Computed values

Mg2NiSn intermetallic in F-43m, cubic; r2SCAN+rVV10; magnetic moment: 0.00 μB per atom